{"formula": "MoGe2 (100)/TiAl (101) interface", "xc": "r2SCAN+rVV10", "work of interfacial separation [J/m2]": 3.26, "minimum atom–atom distance between film and substrate [Å]": 2.43, "work function difference (MoGe2 minus TiAl) [eV]": 0.499}
{"formula": "CuScS2 (11-20)/Ba2ZnSb2 (110) interface", "xc": "r2SCAN+rVV10", "work of interfacial separation [J/m2]": 0.774, "minimum atom–atom distance between film and substrate [Å]": 2.64, "interface dipole Δ [eV]": 1.48}
{"formula": "BaNb7O9 (001)/MgAu (110) interface", "xc": "r2SCAN+rVV10", "work of interfacial separation [J/m2]": 1.13, "minimum atom–atom distance between film and substrate [Å]": 2.11, "work function difference (BaNb7O9 minus MgAu) [eV]": -1.07}
{"formula": "hexagonal Co (0001) contact on TlInS2 (0001)", "xc": "r2SCAN+rVV10 with HSE06 band edges", "remark": "this method failed a lab check: a barrier's change between two metals on one substrate", "n-type SBH [eV]": 0.0128, "p-type SBH [eV]": 0.771}
{"formula": "Zn2PN3 (100)/KDyS2 (10-14) interface", "xc": "r2SCAN+rVV10", "work of interfacial separation [J/m2]": 0.919, "minimum atom–atom distance between film and substrate [Å]": 2.35, "interface dipole Δ [eV]": 0.707}
{"formula": "P-6m2 WN(10-10) on P42/mnm TiO2(100)", "xc": "r2SCAN+rVV10 with HSE06 band edges", "remark": "this method failed a lab check: a barrier's change between two metals on one substrate", "n-type SBH [eV]": 0.498, "p-type SBH [eV]": 2.88}
{"formula": "Cu (111) on Ta2C (01−12) (anti-CdI2 type)", "xc": "r2SCAN+rVV10", "work of separation (WoS) [J/m2]": 3.44, "min(W_sep, 2γ_metal) [J/m2]": 3.44, "contact angle θ [deg]": 31.3, "equilibrium interface separation deq [Å]": 1.80}
{"formula": "MoxW1−xS2 (x = 0.75)/MoSTe vdW heterojunction", "xc": "r2SCAN+rVV10 with HSE06 band edges", "remark": "this method failed a lab check: barrier for holes", "valence band offset Ev(MoSTe) − Ev(Mo0.75W0.25S2) [eV]": 1.34}